Within RPBE on rescaled rev-vdW-DF2 geometries, Mg in place of one Mo atom 3.0 Å below the Mo(100) surface (remark: the same calculation in rev-vdW-DF2 missed its lab check on pure metals; reference state: run without spin, though it may be magnetic) is found to have a segregation energy (from the like site 4.6 Å deep, negative if this site is favored) of -0.56 eV.

C on O's site next to interstitial Cu in α-quartz SiO2 in P3221 (charge -1, atom: O with 1 Si at 1.57 Å and 1 Cu at 1.79 Å, 1.8 Å from the defect) was studied in r²SCAN, where its Bader charge of O (ground state) equals -1.45 e and its change in the Bader charge of O (from the perfect crystal) equals 0.18 e.

Within PBE0-D3(BJ)/SMD//B3LYP-D4, the conversion of H2O and InCl2(PH2)(H2O) to PH3 and InCl2(OH)(H2O) in an aqueous medium (pure water as a continuum only, non-dissociated solutes at 1 mol/L) (remark: checked against only a few measurements) is found to have a Gibbs energy of reaction at 25 °C of 42.5 kJ/mol.

SiBrCl2* → SiBrCl* + Cl* on the Si-terminated TaSi2(10-12) surface was studied in RPBE//rev-vdW-DF2, where its activation barrier from the adsorbed reactant equals 0.03 eV.